Computed values

At the optB88-vdW//rev-vdW-DF2 level, the reaction Co(acac)2* + H* → Co(acac)* + Hacac* on Si-terminated CoSi2(111) (Hacac: acetylacetone (enol), acac: acetylacetonate) (remark: this method puts whole depositions too far uphill) shows a reaction energy (each species adsorbed separately) of -0.25 eV.
At the rev-vdW-DF2 level, SiHOH(a) → OH(a) + SiH(a) on the molybdenum (321) surface (remark: not checked against measurements) shows a reaction energy (each species adsorbed separately) of -0.78 eV.
According to optB88-vdW//rev-vdW-DF2, the reaction Al(dmap)I* → AlI* + dmap* on Al-terminated θ-CuAl2(001) (dmap: 1-dimethylamino-2-propoxide) (remark: this method puts whole depositions too far uphill) has a reaction energy (each species adsorbed separately) of 0.37 eV.
According to r2SCAN+rVV10//rev-vdW-DF2, the surface reaction CH₂CH₂CHC_ads → CHCH₂CHC_ads + H_ads on single-crystal Ir(211) (remark: not checked against measurements) has a reaction energy (each species adsorbed separately) of -0.32 eV.
According to RPBE//rev-vdW-DF2, the reaction Ru(Me-amd)2* → Ru(CH3NC(CH2)NCH3)(Me-amd)* + H* on Ru(10-11) (Me-amd: N,N'-dimethylacetamidinate) (remark: this method puts whole depositions too far uphill) has a reaction energy (each species adsorbed separately) of -0.33 eV.
According to optB88-vdW//r2SCAN+rVV10, the reaction MoCl5 → MoCl4* + Cl* at a full inhibitor layer of acetic acid (bound by AcOH + OH* → C2H3O2* + H2O; 3.9 per nm²), less one molecule per cell, on a-Ta₂O₅ (4.7 OH/nm²) (1.27 nm² supercell) (remark: not checked against measurements; in the adsorbed product the ligand only bridges to the surface; one patch of a glass that a learned potential made; the slab has a lower form) has a reaction energy (from the separated reactants to the adsorbed products) of -1.11 eV.
At the rev-vdW-DF2 level, Ru(CH₃)Cl₃(a) → RuCl₃(a) + CH₃(a) at the Al-terminated RuAl(100) surface (remark: this method puts whole depositions too far uphill; a bond is so stretched that an adsorbate may be little more than its pieces) shows a reaction energy (each species adsorbed separately) of 0.25 eV.
According to optB88-vdW//rev-vdW-DF2, the surface reaction SiH₂F₂* → SiH₂F* + F* on the Si-terminated IrSi(011) surface (axes b < a < c) (remark: not checked against measurements) has a reaction energy (each species adsorbed separately) of -1.35 eV.
According to r2SCAN+rVV10//rev-vdW-DF2, CH₃N(CH)CH₂(a) → CH₃NCH(a) + CH₂(a) on the copper (111) surface (remark: not checked against measurements) has a reaction energy (each species adsorbed separately) of 0.32 eV.
At the ωB97M-V//r2SCAN+rVV10 level, the reaction O-H* + Hf(NMe2)4 → O-Hf(NMe2)3* + HNMe2 (Hf(NMe2)4 = tetrakis(dimethylamido)hafnium) at a full inhibitor layer of acetylacetone (enol) (bound by Hacac + OH* → C5H7O2* + H2O; 3.6 per nm²) on amorphous Al2O3 with 7.2 OH per nm² (1.11 nm² cell) (remark: not checked against measurements; one patch of a glass that a learned potential made; the slab has a lower form) shows a reaction energy (from the separated reactants to the separated products) of -0.12 eV.
According to r2SCAN+rVV10//rev-vdW-DF2, the surface reaction PF(ads) → F(ads) + P(ads) on Si-terminated t-MoSi₂(112), t = tetragonal (remark: not checked against measurements; the surface itself rearranges) has a reaction energy (each species adsorbed separately) of -2.03 eV.
According to rev-vdW-DF2, SiH₃N(C(CH₃)(NCH(CH₃)₂))(CH(CH₃)₂)* → iPr-amd* + SiH₃* on the Ni/Si-terminated NiSi(111) surface (iPr-amd: N,N'-diisopropylacetamidinate) (remark: not checked against measurements) has a reaction energy (each species adsorbed separately) of -1.40 eV.
According to r2SCAN+rVV10//rev-vdW-DF2, the H₂O* + Cl* -> HCl* + OH* step on the Si-terminated NiSi₂(111) slab (remark: not checked against measurements) has a reaction energy (each species adsorbed separately) of 0.27 eV.
At the rev-vdW-DF2 on r2SCAN+rVV10 geometries level, the reaction Si-N + CH3OH → Si-OCH3 + H-N of one molecule with one Si-N bond in hydrogenated amorphous silicon carbon nitride (SiCN:H) with 39 at.% H (model composition Si₃₆N₂₂C₂₈H₅₄) (N bound to 3 Si is displaced from Si with 1 N and 3 C ligands, at a single representative 1.77 Å bond forming Si–N–Si angles of 113° and 119°) (remark: the same calculation in r2SCAN+rVV10 missed its lab check on reaction energies; the glass is a bond-switching model) shows a reaction energy (from the free gas and the empty glass, negative if favourable) of 0.50 eV.
According to rev-vdW-DF2, the reaction CH₃C(CH)CH₃(a) → CH₃C(C)CH₃(a) + H(a) on Al-terminated γ-TiAl(110) (remark: not checked against measurements) has a reaction energy (each species adsorbed separately) of -0.48 eV.
At the optB88-vdW//rev-vdW-DF2 level, the elementary step cyclo[CH₂CH₂CHCHCH₂CHCHCH]* → cyclo[CCH₂CH₂CHCHCHCH₂CH]* + H* on the Al/Ir-terminated IrAl(110) surface (remark: not checked against measurements) shows a reaction energy (each species adsorbed separately) of -0.14 eV.
According to rev-vdW-DF2 on r2SCAN+rVV10 geometries, the reaction Si-O + H2O → Si-OH + H-O of one molecule with one Si-O bond in fluorosilicate glass (SiOF) with 7% F (modelled as Si36F8O68) (lowest found in a search over such bonds) (remark: the same calculation in r2SCAN+rVV10 missed its lab check on reaction energies; the glass is a bond-switching model) has a reaction energy (from the free gas and the empty glass, negative if favourable) of -0.42 eV.
According to r2SCAN+rVV10, the reaction Al-N + HCl → Al-Cl + H-N of one molecule with one Al-N bond in glassy AlN (one representative scissile bond (1.92 Å), attacked Al centre bound to 4 N, leaving-group N bound to 4 Al at 102°, 106° and 124° to the scissile bond) (remark: this method missed its lab check on reaction energies; a learned potential made the glass; other bonds change too; the search is unsure in glasses with a metal; the molecule falls apart with no barrier) has a reaction energy (from the free gas and the empty glass, negative if favourable) of 2.29 eV.
At the RPBE//rev-vdW-DF2 level, the reaction Ti(NH2)F* → Ti(NH)F* + H* on N/Ti-terminated TiN(100) (remark: this method puts whole depositions too far uphill) shows a reaction energy (each species adsorbed separately) of 0.67 eV.
According to RPBE//rev-vdW-DF2, the dissociation of adsorbed CH₃OH into adsorbed CH₃O and H on the Al/Ni-terminated NiAl(110) surface (remark: not checked against measurements) has a reaction energy (each species adsorbed separately) of -0.27 eV.
At the rev-vdW-DF2 level, Mo(NH)F* decomposition to Mo(NH)* + F* over Mo/N-terminated β-Mo₂N(001) (remark: this method puts whole depositions too far uphill; the program warned about an electronic state) shows a reaction energy (each species adsorbed separately) of 1.09 eV.
According to RPBE//rev-vdW-DF2, the reaction Rh(acac)(CO)2* → Rh(acac)(CO)* + CO* on Al/Rh-terminated RhAl(110) (acac: acetylacetonate) (remark: this method puts whole depositions too far uphill) has a reaction energy (each species adsorbed separately) of -1.01 eV.
According to ωB97M-V//r2SCAN+rVV10, the etch step *Hf + *OH + HF(g) + H2O(g) → *Hf-F + H2O(g) + H2O(g) (HF turning OH into H2O, with H2O as the proton's relay) on hydroxyl-terminated monoclinic-phase HfO₂(001) carrying 7.6 bridging OH groups per nm² (1.06 nm² surface cell) (remark: not checked against measurements; other bonds change too) has a reaction energy (from the separated reactants to the separated products, at the best site found) of -0.44 eV.
According to optB88-vdW//r2SCAN+rVV10, the reaction [C4H9O3P]H* + MoF6 → [C4H9O3P]MoF5* + HF at a full inhibitor layer of butylphosphonic acid (bound by BuPO3H2 + OH* → PC4H10O3* + H2O; 3.4 per nm²) on a-SiO₂ (4.1 OH/nm²) (1.45 nm² supercell) (remark: not checked against measurements; one patch of a glass that a learned potential made; the slab has a lower form) has a reaction energy (from the separated reactants to the separated products) of 0.20 eV.
At the rev-vdW-DF2 level, the reaction cyclo[CH2CH2CHCHCH]* → CpH* + H* on Si-terminated MnP-type RhSi(011) (axes b < a < c) (remark: not checked against measurements) shows a reaction energy (each species adsorbed separately) of -0.06 eV.
According to RPBE//r2SCAN+rVV10, the reaction F* + H* → HF(g) (recombinative desorption) at two bonded surface atoms (Si-F and Si-H) on Si(110) with H termination away from the reaction site (1.25 nm² surface cell) (remark: not checked against measurements) has a reaction energy (to the separated products) of 2.72 eV, a reaction energy (to the adsorbed products, before desorption) of 2.72 eV and a desorption energy of the gaseous product of 0.01 eV.
At the optB88-vdW//rev-vdW-DF2 level, the dissociation of adsorbed HF into adsorbed F and H on Co/Si-terminated CoSi(100) (remark: not checked against measurements) shows a reaction energy (each species adsorbed separately) of -1.14 eV.
According to rev-vdW-DF2 on r2SCAN+rVV10 geometries, the reaction Si-O + HF → Si-F + H-O of one molecule with one Si-O bond in glassy Zn₂SiO₄ (at one 1.6 Å bond between the attacked Si (bonded to 4 O) and the leaving O (bonded to 1 Si and 1 Zn, bond angle 109°), selected for its low transition state) (remark: the same calculation in r2SCAN+rVV10 missed its lab check on reaction energies; a learned potential made the glass; other bonds change too; the search is unsure in glasses with a metal) has a reaction energy (from the free gas and the empty glass, negative if favourable) of -0.74 eV.
At the HSE06-D3(BJ)//r2SCAN+rVV10 level, the reaction N-H* + BCl3 → N-BCl2* + HCl on a-Si₂N₂O with mixed termination (1.7 NH₂ + 3.4 OH + 3.4 NH per nm²) (1.18 nm² supercell) (remark: not checked against measurements; its edge-sharing tetrahedra may be unusually reactive; one patch of a glass that a learned potential made; the slab has a lower form) shows a reaction energy (from the separated reactants to the separated products) of -0.50 eV.
According to optB88-vdW//rev-vdW-DF2, the reaction Ti(N(CH3)2)2* → Ti(N(CH3)2)* + N(CH3)2* on Si/Ti-terminated Ti5Si3(0001) (remark: this method puts whole depositions too far uphill; the program warned about an electronic state) has a reaction energy (each species adsorbed separately) of 0.05 eV.
According to RPBE//rev-vdW-DF2, the reaction Rh(EtCp)(CO)2* + H* → Rh(CO)2* + EtCpH* on Rh(111) (EtCpH: 1-ethylcyclopentadiene) (remark: this method puts whole depositions too far uphill) has a reaction energy (each species adsorbed separately) of 0.48 eV.
According to r2SCAN+rVV10, the reaction Hf(OiPr)4 → Hf(OiPr)3* + OiPr* (with further changes of bonds; Hf(OiPr)4 = tetraisopropoxohafnium) on Cu2O(100) with 5.6 bridging OH per nm² (a model of copper's native oxide) (1.43 nm² cell) (remark: not checked against measurements; other bonds change too) has a reaction energy (from the separated reactants to the adsorbed products, with the surface annealed) of -1.67 eV.